{"formula": "one F atom on free-standing monolayer h-BN with a 21.8° tilt boundary of pentagons and heptagons, with N-N bonds", "case": "the relaxed defect's two sides differ, and one is called the upper", "xc": "r2SCAN+rVV10", "remark": "bonds of the sheet break open; the atom probably desorbs more easily than it passes", "zero-point correction to the barrier to pass through the sheet from where it lands (from above) [eV]": 0.01}